{"compound": "Mg1 O4 Si1 Zn1", "space_group": "Pmc21", "system": "lithium substituting for magnesium, sublattice concentration 1/4", "method": "DFT (PBEsol)", "energy of substitution [eV]": 2.77}
{"compound": "ordered Ga0.5Al0.5P0.5Sb0.5", "space_group": "Cm", "method": "DFT (PBEsol)", "V/N [Å³/atom]": 24.2}
{"compound": "AsSeCl", "space_group": "C2/m", "system": "sheet, 2 layers", "method": "r2SCAN+D3(BJ)", "harmonic mean of the directional hole effective masses [m0]": 0.719}
{"compound": "Ba2 La1 O6 Ta1", "space_group": "R-3", "system": "cerium substituting for lanthanum, sublattice concentration 1/4", "method": "HSE06 hybrid DFT", "calculated maximum bandgap in the neighbourhood of the Fermi energy [eV]": 2.987, "calculated E_LUMO − E_HOMO [eV]": 2.185, "net magnetic moment of the simulation cell (spin only) [μB]": 1, "maximum local spin moment [μB]": 0.920}